MgMo<sub>4</sub>AlC<sub>2</sub> in P-6m2 by MACE-MPA-0 (machine-learned potential) → arithmetic mean of the Voigt and Reuss shear moduli 70.80 GPa, aggregate Young's modulus Y (VRH) 183.3 GPa, elastic modulus C<sub>11</sub> 238.4 GPa, elastic modulus C<sub>12</sub> 95.34 GPa, elastic modulus C<sub>13</sub> 106.8 GPa, elastic modulus C<sub>33</sub> 242.3 GPa
ScAu5Si in P4/mmm by MACE-MPA-0 (machine-learned potential) → B<sub>0</sub> 110 GPa
Mg3Sc4Ta in P4/mmm by DFT (r2SCAN) → E<sub>form</sub> 0.02 eV per atom
Ta4CP in C2/m by HISS → computed bandgap 0.00 eV